Computed values

Within GGA-PBEsol, AlIn2N3 [P-3m1, No. 164] (+2.4% uniaxial strain along [11-20], other dimensions held) is found to have a ⟨d_NN⟩ of 2.213 Å, a distance from nitrogen to the closest atom in its first coordination shell of 2.105 Å and a first-shell N bond distance (max.) of 2.330 Å.

An atomically thin sheet of SnGePCl (+2.25% biaxial strain in its plane) was studied in GGA-PBEsol, where its ⟨d_NN⟩ equals 2.502 Å, its vertical distance between the top and bottom atoms equals 8.178 Å, its distance from germanium to the closest atom in its first coordination shell equals 2.432 Å and its first-shell Ge bond distance (max.) equals 2.549 Å.